{"compound": "monoclinic NbW3S7Se", "space_group": "Cm", "system": "antimony at the sulfur position (Sb_S) (site 4 of 7), 1 out of 14", "method": "HSE06+D3(BJ)", "density of states within about 0.4 eV of the Fermi level [states/eV per atom]": 0.194}
{"compound": "monoclinic Y2PtSi (001)", "space_group": "P2_1/m", "system": "d_slab = 14.6 Å", "method": "HSE06 hybrid DFT", "density of states within about 0.2 eV of the Fermi level [states/eV per atom]": 0.213}
{"compound": "BaSb", "space_group": "P-62m", "system": "K substituting for Ba (site 2 of 2), 1 in 18", "method": "r2SCAN meta-GGA", "lattice constant a [Å]": 9.345, "lattice constant c [Å]": 6.943, "mean distance from the doped site to its 6 nearest neighbours [Å]": 3.694, "change in volume per atom [%]": 0.133}
{"compound": "orthorhombic InTiF5 (010)", "space_group": "Imm2", "system": "d_slab = 4.5 Å", "method": "GGA-PBEsol", "electron affinity [eV]": 5.00}
{"compound": "hexagonal CaPt3Al2", "space_group": "P6/mmm", "method": "GGA-PBEsol", "density of states within about 0.4 eV of the Fermi level [states/eV per atom]": 0.298}
{"compound": "orthorhombic ordered GaP0.4Sb0.6 (100)", "space_group": "Imm2", "system": "d_slab = 4.1 Å", "method": "PBEsol+D3(BJ)", "ionization potential [eV]": 5.03}
{"compound": "Tl2Cr2PbO8", "space_group": "R-3m", "system": "neutral Cr-on-Tl antisite, 26-atom cell", "method": "SCAN+rVV10", "net spin moment of the cell [μB]": 5, "largest spin moment on one atom [μB]": 2.817}
{"compound": "orthorhombic WPd3", "space_group": "Pmmn", "method": "MS-PBEl", "calculated band gap [eV]": 0.00}
{"compound": "PbS2", "system": "(010)-oriented film, approximately 10 Å thick, with Sn on the outermost Pb sites", "method": "GGA-PBEsol", "electron affinity [eV]": 4.05}
{"compound": "LuBiO3", "space_group": "R3c", "system": "(11-20) surface, 5.9 Å film", "method": "HSE06 hybrid DFT", "calculated smallest direct gap [eV]": 4.297}
{"compound": "orthorhombic ordered InP0.5As0.5", "space_group": "Pmm2", "method": "r2SCAN meta-GGA", "lattice constant a [Å]": 4.248, "lattice constant b [Å]": 17.00, "lattice constant c [Å]": 5.999}
{"compound": "tetragonal BaMnNiP2", "space_group": "I-4m2", "method": "SOGGA11", "volume [Å³ per atom]": 19.0}